an O vacancy near the interface of orthorhombic HfO2(100) on amorphous Al2O3, 4.6 Å into the orthorhombic HfO2 from interface 2, at a site bonded to 3 Hf
functional: HSE
remark: one site in one model; a metastable level; this method missed its lab check
(0/-1) charge transition level above the VBM of orthorhombic HfO₂: 5.47 eV
adiabatic (0/-1) trap level below the orthorhombic HfO₂ conduction band: 0.56 eV
E_t − E_v (0/-1), a-Al₂O₃: 4.92 eV
energy from the 0/-1 transition level up to the amorphous Al₂O₃ CBM: 0.52 eV
(-1/-2) charge transition level above the VBM of orthorhombic HfO₂: 5.14 eV
adiabatic (-1/-2) trap level below the orthorhombic HfO₂ conduction band: 0.89 eV

O_i near the o-HfO₂(100)/a-SiO₂ interface, 0.5 Å into amorphous SiO₂ from interface 1, bonded to 1 Hf + 1 O at charge +1 and to 1 Hf + 1 Si at charge -2
functional: HSE
remark: one site in one model; this method missed its lab check
(+1/-2) charge transition level above the VBM of orthorhombic HfO₂: 2.03 eV
adiabatic (+1/-2) trap level below the orthorhombic HfO₂ conduction band: 4.00 eV
E_t − E_v (+1/-2), a-SiO₂: 2.59 eV
energy from the +1/-2 transition level up to the amorphous SiO₂ CBM: 4.89 eV